C at the asymmetric 52.2° grain boundary (3 -4 0)/(2 -11 10) (Σ75) in fcc Cu, lowest arrangement found, 4.17 solute atoms per nm² / PBEsol + Landauer transport (remark: the same calculation in r2SCAN missed its lab check on pure metals' clean boundaries; the solute changed the boundary's structure; a lower structure may exist) / specific resistance added to the clean boundary's: 0.27 fΩ m² / specific resistance: 0.465 fΩ m² / mean electron reflection probability: 35.2 % / Landauer conductance per area: 0.7574 ×10¹⁵ S/m²
molybdenum at a Σ7 (0001) twist boundary in hexagonal close-packed ruthenium, substituting for Ru, 2.26 solute atoms per nm² / LAK + Landauer transport (remark: the same calculation in r2SCAN missed its lab check on pure metals' clean boundaries; may not be converged) / specific resistance added to the clean boundary's: 0.044 fΩ m² / specific resistance: 0.677 fΩ m² / mean electron reflection probability: 53.4 % / Landauer conductance per area: 0.7888 ×10¹⁵ S/m²
H at the Σ13 (431)[-111] symmetric tilt grain boundary in bcc Mo, interstitial, 3.95 solute atoms per nm² / PBEsol + Landauer transport (remark: the same calculation in r2SCAN missed its lab check on pure metals' clean boundaries; may not be converged) / specific resistance added to the clean boundary's: -0.028 fΩ m² / specific resistance: 0.743 fΩ m² / mean electron reflection probability: 47.6 % / Landauer conductance per area: 0.6411 ×10¹⁵ S/m²
Σ3 (111) symmetric tilt grain boundary about the [1-10] axis in CsCl-type RuAl, with an interstitial O, 3.24 solute atoms per nm² / r2SCAN + Landauer transport (remark: this method missed its lab check on pure metals' clean boundaries; may not be converged) / specific resistance added to the clean boundary's: -0.34 fΩ m² / specific resistance: 1.16 fΩ m² / mean electron reflection probability: 61.7 % / Landauer conductance per area: 0.5307 ×10¹⁵ S/m²
substitutional Cl on the Al site of the Σ9(221)[1-10] symmetric tilt grain boundary in CsCl-type NiAl, 4.06 solute atoms per nm² / PBEsol + Landauer transport (remark: the same calculation in r2SCAN missed its lab check on pure metals' clean boundaries; a lower structure may exist; may not be converged) / specific resistance added to the clean boundary's: 0.38 fΩ m² / specific resistance: 1.44 fΩ m² / mean electron reflection probability: 60.5 % / Landauer conductance per area: 0.4202 ×10¹⁵ S/m²
Mo at the Σ5 (210)[001] symmetric tilt grain boundary in fcc Ir, substituting for Ir, 1.21 solute atoms per nm² / LAK + Landauer transport (remark: the same calculation in r2SCAN missed its lab check on pure metals' clean boundaries; may not be converged) / specific resistance added to the clean boundary's: 0.073 fΩ m² / specific resistance: 0.558 fΩ m² / mean electron reflection probability: 53.0 % / Landauer conductance per area: 0.9501 ×10¹⁵ S/m²
S at the (221)[1-10] Σ9 STGB of fcc Rh, interstitial, 2.31 solute atoms per nm² / PBEsol + Landauer transport (remark: the same calculation in r2SCAN missed its lab check on pure metals' clean boundaries; may not be converged) / specific resistance added to the clean boundary's: 0.084 fΩ m² / specific resistance: 0.492 fΩ m² / mean electron reflection probability: 52.4 % / Landauer conductance per area: 1.067 ×10¹⁵ S/m²
N interstitial at the (101)[010] symmetric tilt GB of θ-CuAl<sub>2</sub>, 1.08 solute atoms per nm² / LAK + Landauer transport (remark: the same calculation in r2SCAN missed its lab check on pure metals' clean boundaries; a lower structure of the clean boundary exists; may not be converged) / specific resistance added to the clean boundary's: 0.064 fΩ m² / specific resistance: 0.741 fΩ m² / mean electron reflection probability: 41.5 % / Landauer conductance per area: 0.5602 ×10¹⁵ S/m²